Computed values

Formula  Symmetry  Case  Functional  Remark  Isotropic part of the ⁷⁵As hyperfine interaction [MHz]  ⁷⁵As dipolar hyperfine coupling A_dip (A∥ = A_iso + 2A_dip) [MHz]
zinc-blende GaAs  F-43m  vacancy of Ga next to interstitial H, charge -1, spin 1/2, about Cs symmetry, nucleus: As with 4 Ga at 2.45 to 2.47 Å, 4.14 Å from the atom with the most spin, mean of 2 alike  HSE06  probably depends on the cell's size; the isotropic part lacks core polarization; in a test radical the isotropic part was over 25% off the all-electron value  6.88  9.97